formula & symmetry & case & functional & remark & result \\
\hline
VWMnGe & F-43m & - & DFT-LDA & not the ground state; doubtful & volume 12.9 Å^3/atom \\
BaCa5O6 & C2/m & biaxially strained by -1.5% in the (001) plane & r²SCAN & doubtful & orientationally averaged effective hole mass (harmonic average) 1.257 m₀ \\